wurtzite ZnO (P6_3mc, no. 186), Ag incorporated on the Zn sublattice adjacent to Na incorporated on the Zn sublattice, charge 0, Cs symmetry by HSE06 at r2SCAN's lattice => mean separation of the defect's sodium atom from 4 neighbouring oxygen atoms 2.188 Å